Simulation summary

Within MS1, Hf4Se3STe4 (No. 8) (remark: doubtful: it includes the strain energy of another functional's geometry) is found to have a formation energy referenced to the P2/m phases of HfSTe and HfSeTe of 0.107 meV atom⁻¹.
Hf4SeS3Te4 (No. 8) was studied in HSE06+D3(BJ) (remark: doubtful: it includes the strain energy of another functional's geometry), where its formation energy referenced to the P2/m phases of HfSTe and HfSeTe equals 1.827 meV atom⁻¹.